| compound | symmetry | theory | result |
|---|---|---|---|
| Ba2SnS4 | Pnma, orthorhombic | HSE | theoretical E_g (direct) 3.17 eV; theoretical band-gap energy (incl. SOC) 3.17 eV |
| GeSi2N4 | I-42d, tetragonal | HSE | theoretical E_g (direct) 5.02 eV |
| ReTeSe | F-43m, cubic | HSE | theoretical E_g (direct) 1.12 eV |
| Sr2HgO3 | R-3m, rhombohedral | HSE | theoretical E_g (direct) 3.81 eV; theoretical band-gap energy (incl. SOC) 3.61 eV |
| SrPdSe | F-43m, cubic | HSE | theoretical E_g (direct) 0.61 eV; theoretical band-gap energy (incl. SOC) 0.56 eV |
| rhenium ditelluride | P-1, triclinic | HSE | theoretical E_g (direct) 1.11 eV; theoretical band-gap energy (incl. SOC) 0.82 eV |
| Ag4HgGe2S7 | Cc, monoclinic | HSE | theoretical E_g (direct) 1.73 eV |
| BeMoO4 | I-4 | r2SCANh | theoretical E_g (direct) 5.55 eV; crystal density 2.46 g/cm^3; signed distance to the hull of all other phases (positive above) 9 meV atom⁻¹ |